DFT results

[HSE06 ΔSCF on r²SCAN+rVV10 geometries] fluorinated monoclinic HfO2(-111), with 18.3 F per nm², Cl atom (bonded to Hf, and to Hf of the surface) of intact adsorbed HfCl4, coverage 0.76 per nm² (remark: not checked against measurements; the surface is metastable, as it has a lower form; partly dissociated, with a bond stretched by over 18%; a bond of the surface opens): ΔEB(Cl 2p3/2) relative to Hf-bonded Cl in HfCl₄ gas = -0.63 eV
[RPBE ΔSCF on r²SCAN+rVV10 geometries] bare Ru(0001), Cl atom (in CH3Cl2Si; bonded to Si, and to Ru of the surface; one of 2 alike) of reacted SiMeCl3 (split into CH3Cl2Si (on Ru) and Cl (on Ru)), coverage 0.99 per nm² (remark: not checked against measurements; other products may be lower): core-level Cl 2p3/2 binding-energy shift (relative to Cl bonded to Si in gaseous SiMeCl3, after adding the adsorbate-free surface's work function) = -2.19 eV
[HSE06 ΔSCF on r²SCAN+rVV10 geometries] surface-hydroxylated (0001) α-Al₂O₃ (areal density of bridging OH = 15.3 nm⁻²), Cl atom (bonded to Ta; accepting 2 H bonds from O; one of 5 alike) of intact adsorbed TaCl5, coverage 0.73 per nm² (remark: not checked against measurements; a bond of the surface opens): Cl 2p3/2 CLS (ref. Cl bonded to Ta in TaCl₅ gas, heavy-neighbour distance 2.32 Å) = -2.32 eV
[PBEsol ΔSCF on r²SCAN+rVV10 geometries] clean (111) surface of iridium, Cl atom (in Cl3Sn; bonded to Sn, and to Ir of the surface; one of 3 alike) of reacted SnCl4 (split into Cl3Sn (on Ir) and Cl (on Ir)), coverage 0.98 per nm² (remark: not checked against measurements; other products may be lower): ΔEB(Cl 2p3/2) relative to Sn-bonded Cl in SnCl₄ gas with the surface's pre-adsorption work function added = -2.80 eV
[r²SCAN ΔSCF on r²SCAN+rVV10 geometries] α-cristobalite SiO₂(101) surface with 4.9 single silanol groups per nm², Cl atom (in Cl2Hf; bonded to Hf; one of 2 alike) of the adsorbed product of the step O-H* + O-HfCl3* → (O)2HfCl2* + HCl (earlier: HfCl4 binds at O-H and loses Cl as HCl), coverage 0.61 per nm² (remark: not checked against measurements; the product may have lower forms): ΔEB(Cl 2p3/2) relative to Hf-bonded Cl in HfCl₄ gas = -0.98 eV, initial-state Cl 2p3/2 chemical shift referenced to Hf-bonded Cl in the free HfCl₄ molecule = -0.44 eV, final-state component ΔE_final of the Cl 2p3/2 shift from Cl bonded to Hf in HfCl₄ gas = -0.54 eV
[r²SCAN ΔSCF on r²SCAN+rVV10 geometries] bare Mo(110), Cl atom (bonded to 3 Mo of the surface) of the adsorbed product of the step SiH2Cl2 → SiH2Cl* + Cl*, coverage 0.89 per nm² (remark: not checked against measurements; the product may have lower forms): ΔEB(Cl 2p3/2) relative to Si-bonded Cl in SiH₂Cl₂ gas with the surface's pre-adsorption work function added = -2.42 eV, initial-state Cl 2p3/2 chemical shift referenced to Si-bonded Cl in the free SiH₂Cl₂ molecule, after adding the surface's pre-adsorption work function = 0.98 eV, core-hole screening part of the Cl 2p3/2 CLS relative to Cl bonded to Si in an isolated SiH₂Cl₂ molecule, with the pre-adsorption surface work function added to the binding energy = -3.40 eV
[HSE06 ΔSCF on r²SCAN+rVV10 geometries] NH₂- and NH-covered beta-phase Si₃N₄(0001) (6.0 and 6.0 per nm², respectively), Cl atom (bonded to In; one of 3 alike) of intact adsorbed InCl3, coverage 0.67 per nm² (remark: not checked against measurements): ΔEB(Cl 2p3/2) relative to In-bonded Cl in InCl₃ gas = -3.02 eV
[PBEsol ΔSCF on r²SCAN+rVV10 geometries] bare Si(111), with adatoms and rest atoms (2×2), Cl atom (bonded to Si of the surface) of reacted HfCl4 (split into Cl3Hf (on Si) and Cl (on Si)), coverage 0.65 per nm² (remark: not checked against measurements; the real surface's full reconstruction is left out; other products may be lower): ΔEB(Cl 2p3/2) relative to Hf-bonded Cl in HfCl₄ gas = -2.26 eV
[PBEsol ΔSCF on r²SCAN+rVV10 geometries] clean RuAl(110) surface, Cl atom (in Cl4W; bonded to W, and to 2 Ru of the surface) of reacted WCl6 (split into Cl4W (on Al and Ru) and 2 × Cl (on Al and Ru)), coverage 1.00 per nm² (remark: not checked against measurements; other products may be lower): ΔEB(Cl 2p3/2) relative to W-bonded Cl in WCl₆ gas with the surface's pre-adsorption work function added = -2.17 eV
[PBEsol ΔSCF on r²SCAN+rVV10 geometries] bare C54-TiSi2(001), Cl atom (bonded to Si, and to Ti of the surface; one of 2 alike) of intact adsorbed SiCl4, coverage 0.64 per nm² (remark: not checked against measurements; the thin slab distorts; the surface is metastable, as it has a lower form; at best metastable, as a reacted form is lower): ΔEB(Cl 2p3/2) relative to Si-bonded Cl in SiCl₄ gas with the surface's pre-adsorption work function added = -1.98 eV
[r²SCAN ΔSCF on r²SCAN+rVV10 geometries] bare amorphous InGaZnO4, Cl atom (bonded to Si; Cl-Si 2.19 Å) of intact adsorbed Si2Cl6, coverage 0.86 per nm² (remark: not checked against measurements; one small patch, and a learned potential made the glass; at best metastable, as a reacted form is lower): ΔEB(Cl 2p3/2) relative to Si-bonded Cl in Si₂Cl₆ gas = -1.96 eV, initial-state Cl 2p3/2 chemical shift referenced to Si-bonded Cl in the free Si₂Cl₆ molecule = -0.80 eV, final-state component ΔE_final of the Cl 2p3/2 shift from Cl bonded to Si in Si₂Cl₆ gas = -1.16 eV
[RPBE ΔSCF on r²SCAN+rVV10 geometries] clean TiN(100) surface, Cl atom (bonded to Si, and to Ti of the surface; Cl-Si 2.24 Å, Cl-surface Ti 2.62 Å; one of 2 alike) of intact adsorbed Si2Cl6, coverage 0.86 per nm² (remark: not checked against measurements; partly dissociated, with a bond stretched by over 18%): ΔEB(Cl 2p3/2) relative to Si-bonded Cl in Si₂Cl₆ gas with the surface's pre-adsorption work function added = -4.36 eV